Crystal; Symmetry; Case; Method; Remark; Magnetization M [Bohr magnetons per atom]; observed
CrN₂Ti; No. 166; at 4.5 GPa; GGA-PBEsol; -; 0.5; -
FeLa₂O₆Sc; No. 123; at 9 GPa; DFT-LDA; -; 0.2; -
B₂Ca₂FeO₆; No. 14; -; PBE+U; -; 0.0; -
S₂Te₂VW; No. 187; lattice parameters set to WMoS₂Te₂ values; DFT-LDA; -; 0.2; -
LaO₃Ti; No. 156; -; r²SCAN; -; 0.2; LaO3Ti (phase not stated): saturation moment per atom = 0.0014 μB (polycrystal, 4.2 K, weak ferromagnet, approximate value)
MnNi; No. 38; uniaxial strain ε = +2% along [010]; GGA-PBEsol; -; 0.0; -
NiGa2S4; C2/m; +0.5% uniaxial strain along [010]; TPSS; -; 0.0; -
Ca2Fe2OS2F2; I4/mmm; -; rSCAN; -; 0.9; -
CoMgO₆Zn₄; No. 156; -; RPBE; not the ground state; 0.3; -
AgNiSnO4; Imma; -; r²SCAN; -; 0.1; -
Cr₃GaO; No. 221; lattice parameters set to Cr₃GaN values; GGA-PBE; -; 0.1; -
CrO₂Pd; No. 166; applied [0001]–[11̄00] shear of +3.6%; GGA-PBE; not the ground state; 0.7; -